Calculated properties

- wurtzite gallium nitride, nitrogen–gallium divacancy, charge +2, spin 1, about Cs symmetry, nucleus: Ga with 4 N at 1.89 to 1.98 Å, 3.29 Å from the atom with the most spin, mean of 2 alike: r2SCAN on HSE06 geometries (remark: the isotropic part lacks core polarization; in a test radical the isotropic part was over 25% off the all-electron value) A_iso(⁶⁹Ga) -17.1 MHz, axial hyperfine coupling constant b of ⁶⁹Ga (with A∥ = a + 2b) 0.39 MHz